* MgTiAu4 [Cmmm, orthorhombic]: PBEsol+DMFT calculated band gap E_g 0.0 eV
* Sc3GaN4 [Cmmm, orthorhombic], (010) in-plane biaxial strain of -1%: N12-SX calculated band gap E_g 1.6 eV